DFT results

Crystal	Space group	Method	Magnetic moment [μ_B/atom]
BaAu$_{2}$(SO$_{4}$)$_{4}$	I422, no. 97	r2SCAN+rVV10	0.0